compound; space group; theory; result
VSbO₅; No. 15; r²SCAN+U; "density 4.16 g/cm³; energy above competing phases -34 meV/atom"
Al₂BaAs₂O₇; No. 155; r2SCAN meta-GGA; "density 3.83 g/cm³; energy above competing phases -14 meV/atom; cohesive energy 5.45 eV/atom"
NiTa₃B₃; No. 63; r2SCAN meta-GGA; "density 13.59 g/cm³; energy above competing phases 20 meV/atom; cohesive energy 7.50 eV/atom; states at Fermi level 0.47 per eV per atom"
GaV₈(101̄1) surface; No. 148; r2SCAN meta-GGA; surface energy 2.39 J/m2